Simulation summary

HSE06 predicts that CsNaPtCl6 [P312] has a calculated minimum direct energy gap of 3.67 eV, a calculated E$_{g}$^SOC of 3.52 eV and a calculated minimum vertical band gap in the presence of SOC of 3.52 eV. r2SCAN gives NaZn4As3 [P63/mmc] a calculated minimum direct energy gap of 0.06 eV. HSE06 gives SrCo$_{2}$N$_{2}$ [Ibam] a calculated minimum direct energy gap of 1.54 eV. HSE06 gives Tl2BaSe2 [R-3m] a calculated minimum direct energy gap of 2.12 eV, a calculated E$_{g}$^SOC of 1.82 eV and a calculated minimum vertical band gap in the presence of SOC of 1.82 eV. HSE06 gives K$_{3}$MoF$_{6}$ [Fm$\bar{3}$m] a calculated minimum direct energy gap of 3.63 eV. HSE06 predicts that KMnSbI6 [P312] has a calculated minimum direct energy gap of 3.04 eV and a calculated E$_{g}$^SOC of 2.65 eV. HSE06 predicts that CsRb$_{2}$Hg$_{2}$Br$_{7}$ [I4/mmm] has a calculated minimum direct energy gap of 1.88 eV, a calculated E$_{g}$^SOC of 0.73 eV and a calculated minimum vertical band gap in the presence of SOC of 1.70 eV. HSE06 predicts that RbCuF4 [P21/c] has a calculated minimum direct energy gap of 3.31 eV and a calculated E$_{g}$^SOC of 3.07 eV.